Simulation summary

RPA@PBEsol predicts that HfAuNi4 (space group F-43m, No. 216) (remark: doubtful: it includes the strain energy of another functional's geometry) has an E_f of -0.41 eV atom⁻¹.

r²SCAN gives Y6Ga3O2 (space group I4/mmm) an E_f of -1.56 eV atom⁻¹.

HSE06 gives W3B4 (space group Immm) an E_f of -0.25 eV atom⁻¹.

GGA-PBEsol predicts that PbZn3Te4 (space group I-42m, No. 121) has an E_f of -0.26 eV atom⁻¹.

r²SCAN gives PdIr6Sn4 (space group P3m1, No. 156) (remark: doubtful: it includes the strain energy of another functional's geometry) an E_f of 0.02 eV atom⁻¹.

WC gives Sr2HfFeO6 (space group Fm-3m, No. 225) (remark: doubtful: it includes the strain energy of another functional's geometry) an E_f of -2.71 eV atom⁻¹.

GGA-PBEsol predicts that CuInSiTe4 (space group I-4, No. 82) has an E_f of -0.13 eV atom⁻¹.

r²SCAN predicts that CaTiAs2O8 (space group P-3, No. 147) has an E_f of -2.21 eV atom⁻¹.

PET-MAD-S 1.6 (machine-learned potential) predicts that ScSi2 (space group I41/amd, No. 141) has an E_f of -0.39 eV atom⁻¹.

WC predicts that BaPbTa2O6 (space group P4/mmm, No. 123) (remark: doubtful: it includes the strain energy of another functional's geometry) has an E_f of -2.53 eV atom⁻¹.

vdW-DF2 predicts that CdGa4Sb4S (space group R3m, No. 160) has an E_f of -0.29 eV atom⁻¹.

SCAN predicts that A15 Cr3Ge (remark: doubtful: it includes the strain energy of another functional's geometry) has an E_f of -0.14 eV atom⁻¹.

r²SCAN+rVV10 predicts that C18H10Cl2P2O4 (space group P21/c) (remark: doubtful: it includes the strain energy of another functional's geometry) has an E_f of -0.17 eV atom⁻¹.

HSE06 predicts that ordered Zr0.75Ti0.25Se2 (space group Cmmm, No. 65) has an E_f of -1.31 eV atom⁻¹.

PET-OMat-S (machine-learned potential) predicts that PdCoAu6 (space group I4/mmm, No. 139) has an E_f of 0.05 eV atom⁻¹.

WC predicts that ordered CdS0.75Se0.25 (space group P3m1, No. 156) (remark: doubtful: it includes the strain energy of another functional's geometry) has an E_f of -0.61 eV atom⁻¹.